ZrAuCu4 [F-43m], neutral Au vacancy, 24-atom cell, from the pure elements / PBEsol / formation energy 2.89 eV
Sr2ScZrO6 [P21/c], neutral Sr-on-Sc antisite, 40-atom cell, from the pure elements / PBEsol / formation energy 5.85 eV
GeSi5 [C222], neutral Si vacancy (site 2 of 7), 48-atom cell, Si-rich / PBEsol (remark: doubtful: it relaxed to a cell whose proportions differ from the given one's by over 8%) / formation energy 3.25 eV
AgLa5S8 [I-4], neutral S vacancy (VS) (site 2 of 2), 28-atom supercell, elemental reference states / PBEsol / formation energy 3.14 eV
NiMgSi [I4/mmm], neutral Ni vacancy (VNi), 30-atom supercell, elemental reference states / BEEF-vdW (remark: doubtful: it includes the strain energy of another functional's geometry) / formation energy 1.24 eV
Ga2Al2P3As [P3m1], neutral P-on-Al antisite (next to 4 P), 32-atom cell, from the pure elements / LDA (remark: doubtful: it includes the strain energy of another functional's geometry) / formation energy 2.64 eV
Fr4AuCl3 [Cmmm], neutral Fr vacancy (next to 1 Au and 5 Cl), 32-atom cell, from the pure elements / PBEsol / formation energy 3.98 eV
W2Ta3N5 [Amm2], neutral W vacancy (VW) (site 2 of 2), 50-atom supercell, elemental reference states / r²SCAN+SOC (remark: doubtful: it includes the strain energy of another functional's geometry) / formation energy -2.17 eV
Zr3SSe4Te [P3m1], neutral Te-on-Se antisite (TeSe) (site 3 of 4), 36-atom supercell, elemental reference states / rVV10 / formation energy 0.78 eV
BaIn4Ga3 [P4/mmm], neutral Ga-on-In antisite, 32-atom cell, from the pure elements / r²SCAN / formation energy 0.10 eV
Cu2AuLa2 [P4/mbm], neutral Au vacancy (VAu), 30-atom supercell, elemental reference states / r²SCAN / formation energy 2.11 eV
Cr2AgScO8 [I-4m2], neutral O vacancy (VO) (2-fold site), 36-atom supercell, elemental reference states / HSE06 / formation energy 0.64 eV